Calculated properties

According to PET-MAD-S 1.6 (machine-learned potential), In2Ga3NAs4 [R3m] has a shear modulus (Hill average) of 36.99 GPa, a Young's modulus (Hill average) of 94.07 GPa, an elastic constant C11 of 122.9 GPa, an elastic constant C12 of 42.28 GPa, an elastic constant C13 of 35.53 GPa and an elastic constant C33 of 146.4 GPa.